First-principles data

crystal & space group & system & method & cell volume per atom [Å3/atom] \\
\hline
ordered AlP₀.₅Sb₀.₅ & P3m1, No. 156 & uniaxial strain ε = +1.5% along [11-20] & r2SCAN meta-GGA & 24.9 \\